1. gaseous Mn, name: manganese atom: ωB97M-V//ωB97X-D3(BJ) (remark: not checked against measurements) adiabatic ionization energy 7.56 eV
2. gaseous Ta(OMe), name: methoxotantalum: B2GP-PLYP-D3(BJ)//ωB97X-D3(BJ) (remark: not checked against measurements; spin-contaminated; a ground state's spin is unsure) adiabatic ionization energy 6.45 eV
3. gaseous SeS2, name: selenium disulfide: CCSD(T)//ωB97X-D3(BJ) (remark: not checked against measurements) adiabatic ionization energy (rearranged cation) 8.69 eV, electron affinity (vertical) 2.46 eV, anion VDE 2.66 eV
4. gaseous PbO2, name: lead dioxide: ωB97M-V//ωB97X-D3(BJ) (remark: not checked against measurements; unsure, as CCSD(T) disagrees) adiabatic ionization energy (rearranged cation) 7.08 eV
5. gaseous CH3CH(CH2)NH2: ωB97M-V//ωB97X-D3(BJ) (remark: not checked against measurements) adiabatic ionization energy (rearranged cation) 4.68 eV
6. gaseous ZnMe(iPr), name: isopropyl(methyl)zinc: PBE0-D3(BJ)//ωB97X-D3(BJ) (remark: not checked against measurements) adiabatic ionization energy 7.85 eV
7. gaseous Ga(iPr)3, name: triisopropylgallium: ωB97M-V//ωB97X-D3(BJ) (remark: not checked against measurements) adiabatic ionization energy 7.46 eV, EA (adiabatic) 0.11 eV, anion VDE 0.81 eV
8. gaseous CF3OCCF2: ωB97M-V//ωB97X-D3(BJ) (remark: not checked against measurements) adiabatic ionization energy 8.83 eV
9. gaseous GaCl2(NMe2), name: dichloro(dimethylamido)gallium: CCSD(T)//ωB97X-D3(BJ) (remark: not checked against measurements) adiabatic ionization energy 8.50 eV, EA (adiabatic) 1.12 eV, anion VDE 2.25 eV
10. gaseous TiF4, name: titanium tetrafluoride: PBE0-D3(BJ)//ωB97X-D3(BJ) (remark: not checked against measurements) adiabatic ionization energy 14.31 eV, electron affinity (vertical) 0.59 eV, EA (adiabatic) 1.57 eV, anion VDE 2.58 eV
11. gaseous SiCl3Br, name: bromotrichlorosilane: r²SCAN-D4//ωB97X-D3(BJ) adiabatic ionization energy 10.60 eV
12. gaseous GeHI, name: iodogermylene: CCSD(T)//ωB97X-D3(BJ) (remark: not checked against measurements) adiabatic ionization energy 8.94 eV, EA (adiabatic) 1.54 eV
13. gaseous GaMe2(NSi2H6), name: (disilylamido)dimethylgallium: PBE0-D3(BJ)//ωB97X-D3(BJ) (remark: not checked against measurements) adiabatic ionization energy 8.36 eV, EA (adiabatic) 0.36 eV, anion VDE 1.41 eV
14. gaseous C2HCl3, name: trichloroethylene: r²SCAN-D4//ωB97X-D3(BJ) adiabatic ionization energy 8.99 eV
15. gaseous TiI4, name: titanium tetraiodide: r²SCAN-D4//ωB97X-D3(BJ) (remark: not checked against measurements) adiabatic ionization energy 9.05 eV, EA (adiabatic) 2.80 eV
16. gaseous AlH2, name: aluminium dihydride: PBE0-D3(BJ)//ωB97X-D3(BJ) adiabatic ionization energy 7.22 eV
17. gaseous TiHCl2, name: dichlorohydridotitanium: B2GP-PLYP-D3(BJ)//ωB97X-D3(BJ) (remark: not checked against measurements; a ground state's spin is unsure) adiabatic ionization energy 8.57 eV
18. gaseous BCl2(NCMe), name: (acetonitrile)dichloroboron: ωB97M-V//ωB97X-D3(BJ) (remark: not checked against measurements) adiabatic ionization energy 6.31 eV
19. gaseous CHF2CHCF3: ωB97M-V//ωB97X-D3(BJ) (remark: not checked against measurements) adiabatic ionization energy (rearranged cation) 8.99 eV
20. gaseous GeMe2(dmae), name: (2-dimethylaminoethoxo)dimethylgermanium: ωB97M-V//ωB97X-D3(BJ) (remark: not checked against measurements) adiabatic ionization energy 4.44 eV
21. gaseous Mn(MeCp)(CO), name: carbonyl(methylcyclopentadienyl)manganese: ωB97M-V//ωB97X-D3(BJ) adiabatic ionization energy 6.01 eV
22. gaseous LaH(NH2), name: amidohydridolanthanum: ωB97M-V//ωB97X-D3(BJ) (remark: not checked against measurements) adiabatic ionization energy 5.09 eV
23. gaseous CHClI2, name: chlorodiiodomethane: B2GP-PLYP-D3(BJ)//ωB97X-D3(BJ) (remark: not checked against measurements) adiabatic ionization energy (rearranged cation) 9.09 eV, electron affinity (vertical) 0.59 eV, electron affinity (adiabatic, anion in loosely held pieces) 1.46 eV
24. gaseous SiH3, name: silyl radical: PBE0-D3(BJ)//ωB97X-D3(BJ) adiabatic ionization energy 8.22 eV
25. gaseous BF2(thf), name: difluoro(tetrahydrofuran)boron: ωB97M-V//ωB97X-D3(BJ) (remark: not checked against measurements) adiabatic ionization energy 4.45 eV
26. gaseous n-C4H10, name: butane: B2GP-PLYP-D3(BJ)//ωB97X-D3(BJ) adiabatic ionization energy 10.15 eV
27. gaseous OsOCl, name: chlorooxoosmium: CCSD(T)//ωB97X-D3(BJ) (remark: not checked against measurements; a ground state's spin is unsure) adiabatic ionization energy 9.39 eV
28. gaseous Co(CO)(NO)(CNMe), name: carbonyl(methyl isocyanide)(nitrosyl)cobalt: B2GP-PLYP-D3(BJ)//ωB97X-D3(BJ) (remark: not checked against measurements) adiabatic ionization energy 6.36 eV, electron affinity (vertical) 0.17 eV
29. gaseous AsH2Br, name: bromoarsine: B2GP-PLYP-D3(BJ)//ωB97X-D3(BJ) (remark: not checked against measurements) adiabatic ionization energy 9.58 eV, EA (adiabatic) 1.06 eV, anion VDE 2.29 eV
30. gaseous GeH2(NEtMe), name: (ethylmethylamido)dihydridogermanium: ωB97M-V//ωB97X-D3(BJ) (remark: not checked against measurements) adiabatic ionization energy 6.37 eV
31. gaseous SiCl, name: chlorosilylidyne radical: r²SCAN-D4//ωB97X-D3(BJ) adiabatic ionization energy 7.48 eV
32. gaseous AlMeI, name: iodo(methyl)aluminium: PBE0-D3(BJ)//ωB97X-D3(BJ) adiabatic ionization energy 6.77 eV